Calculated properties

[PBEsol] Al8C3N4 (R-3m), Si substituting for C (6-fold site), 1 in 9: energy of substitution = 2.74 eV
[PBEsol] CaIn2Ni2 (C2/m, monoclinic), (010) surface plane, film 6.0 angstroms in thickness: calculated energy gap = 0.00 eV
[PBEsol] C5Ge3Si8 (Cm, monoclinic), phosphorus substituting for germanium (P(Ge)) (site 1 of 3), 1/6 substitution (remark: doubtful: it relaxed to a cell whose proportions differ from the given one's by over 8%): energy of substitution = -0.66 eV
[mTASK] PuSb (Fm-3m): DOS near EF (about ±0.2 eV) = 2.228 states/eV per atom, mean Fermi velocity ⟨vF⟩ = 1.223 10⁵ m/s, spin polarization near the Fermi level = 94.36 %, maximum local spin moment = 5.178 μ_B [experiment: ordered moment 0.63 μB (for Pu)]
[SG4] La5PdCu2 (Fmmm): DOS near EF (about ±0.4 eV) = 1.266 states/eV per atom
[MS1] CuScSrTe3 (P21/m, monoclinic), (010) surface plane, film 8.4 angstroms in thickness: conduction band minimum below the vacuum level = 3.33 eV
[PBEsol] orthorhombic indium monosulfide, platinum substituting for indium (Pt(In)), 1/16 substitution (remark: doubtful): energy of substitution = 1.23 eV
[HSE12] InN3Sc2 (Pmmn, orthorhombic), (001) surface plane, film 9.6 angstroms in thickness: calculated direct gap Eg,dir = 0.874 eV